First-principles data

Q: What does DFT (PBEsol) give for NiFeB2 (space group Pmc2_1, no. 26) (shear strain of +2.25% between the [001] and [010] directions)?
A: The energy relative to the unstrained cell is 1.895 meV/atom and the shear stress is 3.518 GPa.